Computed values

At the optB88-vdW level, the Pd_Au⁰ defect in PdAuSnBi (No. 156) (supercell of 36 atoms) shows a near-Fermi-level density of states (DOS, window half-width ≈ 0.4 eV) of 0.466 states/eV per atom. At the r²SCAN level, a neutral Ga-on-Ti antisite (6-fold site) in Ti5GaSb2 (I4/mcm) (32-atom cell, from the pure elements) shows a defect formation enthalpy ΔHf of 1.48 eV. According to GGA-PBEsol, the (110) Sr2CaIn2As4 surface (No. 12) (film thickness 8.1 Å) (remark: doubtful: the gap is so narrow that the bands may be crossed or inverted) has a calculated minimum direct band gap of 0.113 eV. At the GAM level, the (010) Y6AsSe5 surface (No. 12) (film thickness 18.1 Å) shows a near-Fermi-level density of states (DOS, window half-width ≈ 0.2 eV) of 0.513 states/eV per atom. According to r2SCAN+SOC, the (11-20) WTiSiC3 surface (No. 156) (film thickness 7.9 Å) has a calculated energy gap of 0.00 eV. According to PBE0, MgAg2GeSe4 (C2) has an E_onset (α = 10 μm⁻¹) of 3.093 eV, a R at 589 nm of 20.50 %, an index of refraction n for 589 nm light of 2.655, an extinction coefficient at 589 nm of 0.000, an index of refraction n for 193 nm light of 2.251 and an extinction coefficient at 193 nm of 1.368. According to r²SCAN, PtPdNi2 (R3m) (remark: doubtful) has a near-Fermi-level density of states (DOS, window half-width ≈ 0.2 eV) of 0.897 states/eV per atom and an avg. Fermi velocity vF of 3.700 10⁵ m/s. According to HSE, Ta substituting for Nb (site 1 of 3) in Nb3V2C2N3 (P3m1) (1 in 12) has a near-Fermi-level density of states (DOS, window half-width ≈ 0.4 eV) of 0.380 states/eV per atom.